First-principles data

Compound; Symmetry; Method; Result
tetragonal TlGaSe2; I4/mcm; DD-r2SCANH with spin-orbit coupling; smallest vertical gap relative to the band gap Eg, both from DD-r2SCANH 0.00 eV
MnReO5; P-1; r2SCAN, with faces that a learned potential relaxed and DFT didn't; formation energy of a 5 nm nanoparticle from MLIP-relaxed slabs (no DFT relaxation) -1.760 eV atom⁻¹